Simulation summary

With rev-vdW-DF2, we obtain for the band of the Si-O stretch of OH bonded to Si (mixed with the motion of the slab's own bonds; the higher in wavenumber of 2 such; one mode per cell) at the reacting site after the step Mg-O-H* + HfCl4 → Mg-O-HfCl3* + HCl (earlier: MgCp2 binds at O-H and loses Cp as CpH, then H2O replaces the grafted group's Cp with OH, releasing CpH) on OH-terminated α-cristobalite SiO<sub>2</sub>(101) with 4.9 single Si-OH groups per nm² (simulation cell of 1.6 nm²) (remark: not checked against measurements; the product may have lower forms) an infrared intensity (per cell, field normal to the surface) of 6.8 km/mol.